Simulation summary

## MoSeTe in P-6m2, neutral Mo_Te defect, 24-atom cell, from the pure elements
r2SCAN+rVV10 results
remark: doubtful: it includes the strain energy of another functional's geometry
formation enthalpy: 4.15 eV

## (001)-oriented rock-salt BiLu surface in Fm-3m, 6.1 Å film
optB86b-vdW results
electron work function: 4.19 eV